Computed values

| compound | case | method | thermoelectric power (TEP) at 600 K with doping of 1e+18 per cubic centimetre [μV/K] | thermoelectric power (TEP) at 600 K with doping of 1e+19 per cubic centimetre [μV/K] | thermoelectric power (TEP) at 600 K with doping of 1e+20 per cubic centimetre [μV/K] | thermoelectric power (TEP) at 600 K with doping of 1e+21 per cubic centimetre [μV/K] |
|---|---|---|---|---|---|---|
| triclinic RuP$_{4}$ | conduction-band electrons | HSE06 + spin-orbit coupling | -652 | -455 | -272 | -122 |